W6Mo3Cr (P2_1/m) by r2SCAN -> ρλ figure of merit along the worst transport axis 10.3 ×10⁻¹⁶ Ω m²
Ba2CaPt7B2 (R-3m) by r2SCAN -> ρλ figure of merit along the worst transport axis 59.6 ×10⁻¹⁶ Ω m²
Y5AgTe4 (I4/m) by r2SCAN+rVV10 -> ρλ figure of merit along the worst transport axis 73.2 ×10⁻¹⁶ Ω m²
NiFe2Se4 (C2/m) by r2SCAN -> ρλ figure of merit along the worst transport axis 134 ×10⁻¹⁶ Ω m², transport spin polarization 39 %
Ti5S2 (C2/c) by r2SCAN -> ρλ figure of merit along the worst transport axis 36.0 ×10⁻¹⁶ Ω m²
Mo2CoPt8 (C2/m) by r2SCAN -> ρλ figure of merit along the worst transport axis 15.9 ×10⁻¹⁶ Ω m², transport spin polarization -1 %
Hf3Ti2Al (Cmmm) by r2SCAN -> ρλ figure of merit along the worst transport axis 39.0 ×10⁻¹⁶ Ω m²
Sr3Ca12Ag (P4/mmm) by r2SCAN -> ρλ figure of merit along the worst transport axis 29.9 ×10⁻¹⁶ Ω m², transport spin polarization 0.0 %
Ti2V2W3 (R-3m) by r2SCAN -> ρλ figure of merit along the worst transport axis 10.9 ×10⁻¹⁶ Ω m², transport spin polarization 17 %
Nb2RuAu (I4/mmm) by r2SCAN -> ρλ figure of merit along the worst transport axis 9.31 ×10⁻¹⁶ Ω m²
Sc5Ni2As (I4/mcm) by r2SCAN -> ρλ figure of merit along the worst transport axis 47.4 ×10⁻¹⁶ Ω m²
Mo2Al (P-3m1) by r2SCAN -> ρλ figure of merit along the worst transport axis 11.9 ×10⁻¹⁶ Ω m²
Ti3Pt4Si4 (Immm) by r2SCAN -> ρλ figure of merit along the worst transport axis 36.8 ×10⁻¹⁶ Ω m²
Ca3ScGa4 (P4/mmm) by r2SCAN -> ρλ figure of merit along the worst transport axis 21.2 ×10⁻¹⁶ Ω m²
FeCoP (Pnma) by r2SCAN -> ρλ figure of merit along the worst transport axis 47.1 ×10⁻¹⁶ Ω m², transport spin polarization 50 %
Ca6Pd3Au (P2_1/m) by r2SCAN -> ρλ figure of merit along the worst transport axis 41.8 ×10⁻¹⁶ Ω m²
CaCu6In6 (Immm) by r2SCAN -> ρλ figure of merit along the worst transport axis 16.6 ×10⁻¹⁶ Ω m²
In8Ga5Sn (I-4) by r2SCAN -> ρλ figure of merit along the worst transport axis 13.7 ×10⁻¹⁶ Ω m²
SrCuZn2 (R3m) by r2SCAN -> ρλ figure of merit along the worst transport axis 28.5 ×10⁻¹⁶ Ω m²
Mn4Se2S3 (C2/m) by r2SCAN -> ρλ figure of merit along the worst transport axis 51.6 ×10⁻¹⁶ Ω m²
CaAlTeO6 (P-31c) by r2SCAN -> ρλ figure of merit along the worst transport axis 74.1 ×10⁻¹⁶ Ω m², transport spin polarization -100 %
MoMnP (Pnma) by r2SCAN -> ρλ figure of merit along the worst transport axis 33.4 ×10⁻¹⁶ Ω m²
Y5RuAu2 (Pbam) by r2SCAN -> ρλ figure of merit along the worst transport axis 40.4 ×10⁻¹⁶ Ω m²
AuSn3 (I4/mmm) by r2SCAN -> ρλ figure of merit along the worst transport axis 36.6 ×10⁻¹⁶ Ω m²
Cr3Ni (Cmmm) by r2SCAN -> ρλ figure of merit along the worst transport axis 22.0 ×10⁻¹⁶ Ω m²
LaIrB (Cmce) by r2SCAN -> ρλ figure of merit along the worst transport axis 28.0 ×10⁻¹⁶ Ω m²
LaAu2Bi (P6_3/mmc) by r2SCAN+rVV10 -> ρλ figure of merit along the worst transport axis 36.8 ×10⁻¹⁶ Ω m²
V5S4 (I4/m) by r2SCAN -> ρλ figure of merit along the worst transport axis 94.2 ×10⁻¹⁶ Ω m²
La6Zn5In (Cmmm) by r2SCAN -> ρλ figure of merit along the worst transport axis 18.9 ×10⁻¹⁶ Ω m²
Eu3VO6 (Cmc21) by r2SCAN -> ρλ figure of merit along the worst transport axis 346 ×10⁻¹⁶ Ω m², transport spin polarization 100 %
SrMg5Zn3 (Cmcm) by r2SCAN -> ρλ figure of merit along the worst transport axis 25.1 ×10⁻¹⁶ Ω m²
LaYMn2Si4 (Pm) by r2SCAN -> ρλ figure of merit along the worst transport axis 38.0 ×10⁻¹⁶ Ω m²